Computed values

Ag1 Pd3 Zn1 (C2/m), neutral antisite Ag on the Zn sublattice, 30 atoms per supercell, pure elements as reference
functional: DFT (r2SCAN)
E_form: 1.45 eV